## CrMn₃S₆ (space group No. 148), temperature: 300 K
r²SCAN results
median heat-carrier MFP: 16 nm
median phonon group velocity (heat-carrying modes): 2.8 km/s
median lifetime of heat-carrying phonons: 5.4 ps

## CaSrSi (space group No. 62), electrons in the conduction band
r2SCAN + SOC results
remark: The undoped crystal's own electrons and holes change the coefficient by 10 μV/K or more up to 10¹⁹ per cm³ at 900 K, and the second set's often at heavier doping and lower temperature too. Those values hang on the gap, and on giving electrons and holes the same relaxation time. r2SCAN usually makes a gap too narrow. HSE06 gives these bands a gap of 0.86 eV
Seebeck coefficient at 900 K and a carrier concentration of 1e+18 cm⁻³: -323 μV K⁻¹
Seebeck coefficient at 900 K and a carrier concentration of 1e+19 cm⁻³: -335 μV K⁻¹
Seebeck coefficient at 900 K and a carrier concentration of 1e+20 cm⁻³: -182 μV K⁻¹
Seebeck coefficient at 900 K and a carrier concentration of 1e+21 cm⁻³: -105 μV K⁻¹